First-principles data

## MoSi2-type Ti$_{2}$Zn, (001) slab, 21.4 Å thick layer
r²SCAN results
work function φ: 3.98 eV

## B-Ta2O5 (C2/c), (001) surface, 13.4 Å film
SCAN results
remark: doubtful: it includes the strain energy of another functional's geometry
γ$_{surf}$: 1.75 J/m²